DFT results

Formula	Symmetry	Theory	Electronic density of states near the Fermi level (within about 0.2 eV) [states/eV per atom]
ClI	P2$_1$/c	rev-vdW-DF2	0.549